Computed values

## intermetallic Ba₂NiZn(112̄0) surface in R3m, 8.7 Å film
HSE06 hybrid DFT results
calculated energy band gap: 0.00 eV

## Sc₆IrAs₂ (scandium iridium arsenide) in P6̄2m, (101̄0) facet, 12.6 Å film
DFT-LDA results
WF: 2.56 eV

## intermetallic Ta₂WMo₂(0 1 0) surface in Fmm2, 6.8 Å film
MS0 results
WF: 4.76 eV

## Cs₄AuBr₃ (cesium gold bromide) in Cmmm
HSE06 hybrid DFT results
calculated largest gap near E_F: 3.896 eV
calculated HOMO-LUMO energy gap ΔE_HL: 3.896 eV

## ZnNbF₆ (zinc niobium fluoride) in R3̄, (112̄0) facet, 10.5 Å film
r2SCAN meta-GGA results
CBM depth below vacuum: 4.03 eV

## Al₂As₃Ga₃Sb₂(0 1 0) surface in Cm, 8.3 Å film
r2SCAN meta-GGA results
CBM depth below vacuum: 4.00 eV

## Rb₂PtTe₂ (rubidium platinum telluride) in C2/m, Fe on the Pt site (Fe(Pt)), 1 in 7
r2SCAN+rVV10 results
remark: doubtful: the moment doesn't fit the electron count, so bands are partly filled on this k-mesh
net spin magnetization integrated over the cell: 3 μ_B
largest single-site spin moment (m_max): 2.894 μ_B

## Cd₆S₅Se in Cm, neutral S vacancy (V(S)) (site 4 of 5), 24-atom cell
r2SCAN meta-GGA results
average outward breathing displacement of the defect's nearest neighbours: -0.187 Å
largest host-atom relaxation distance: 0.902 Å

## TiWPt₂Si₄ (titanium tungsten platinum silicide) in P2/m
EV93 results
density of states within about 0.4 eV of the Fermi energy: 0.402 states/eV per atom

## Ca₂LaBiO₆ (calcium lanthanum bismuth oxide) in R3̄, (112̄0) facet, 12.0 Å film
r2SCAN meta-GGA results
calculated minimum direct band gap: 2.172 eV

## V2Pd2C in R-3m, (10-11) surface, 4.9 Å film
HSE06 hybrid DFT results
remark: doubtful: it includes the strain energy of another functional's geometry
surface energy: 1.97 J m⁻²

## Fe2Pt3 in Fdd2, (010) surface, 9.7 Å film
DFT (PBEsol) results
remark: doubtful: the cells may differ in a second way, such as a distortion that only some of them made, so their differences needn't come from the stated change
surface energy: 2.11 J m⁻²

## intermetallic ErPd₂Sn, (110)-oriented film, about 9 Å thick, with Li for the outermost Er
DFT (PBEsol) results
largest single-site spin moment (m_max): 2.546 μ_B

## Pt5Se6Te4 in P-3m1
optB88-vdW results
density of states within about 0.4 eV of the Fermi energy: 0.354 states/eV per atom

## Ca3Ag3AsSb2 in P-62m, (10-10) surface, 12.7 Å film
r2SCAN meta-GGA results
nearest-neighbor distance averaged over all atoms: 2.875 Å
film thickness measured between the outermost atomic centers: 11.39 Å
smallest interatomic separation: 2.772 Å

## intermetallic MnNi₃Ga₂(101̄0) surface in P3̄m1, 10.5 Å film
DFT (PBEsol) results
surface energy: 1.96 J m⁻²

## HfTiBi in Pnma, neutral Bi-on-Hf antisite, 24-atom cell
r2SCAN meta-GGA results
density of states within about 0.4 eV of the Fermi energy: 0.739 states/eV per atom

## CsRbY₂Se₄ (cesium rubidium yttrium selenide) in P6̄m2
mBEEF results
effective mass of electrons: 0.57 m_0

## alpha-cristobalite SiO2 in P41212, Nb substituting for Si, 25% Nb
DFT (PBEsol) results
net spin magnetization integrated over the cell: 1 μ_B
largest single-site spin moment (m_max): 0.397 μ_B

## LaCoC in P21/c
HSE06 hybrid DFT results
remark: doubtful
calculated minimum direct band gap: 0.504 eV

## CN₃Nb₂Ti₂ in C2/m
PET-OMat-S (machine-learned potential) results
Voigt–Reuss–Hill shear modulus: 139.0 GPa
Young's modulus (Voigt–Reuss–Hill average): 354.3 GPa
polycrystalline Poisson's ratio ν (Hill average): 0.275
v_L (polycrystal): 8.222 km s⁻¹
S-wave velocity of the polycrystalline material: 4.584 km s⁻¹
Debye temperature (elastic): 693.3 K

## thorium disilicide(101̄1) surface in P6/mmm, 10.7 Å film
r2SCAN meta-GGA results
nearest-neighbor distance averaged over all atoms: 2.609 Å
film thickness measured between the outermost atomic centers: 9.090 Å
smallest interatomic separation: 2.380 Å

## AlGa₂InP₃Sb in Pm
MACE-MPA-0+D3(BJ) (machine-learned potential) results
bulk modulus K: 75 GPa

## ordered Sc₀.₁₂₅In₀.₈₇₅N in C2/m
r2SCAN meta-GGA results
calculated largest gap near E_F: 0.775 eV
calculated HOMO-LUMO energy gap ΔE_HL: 0.775 eV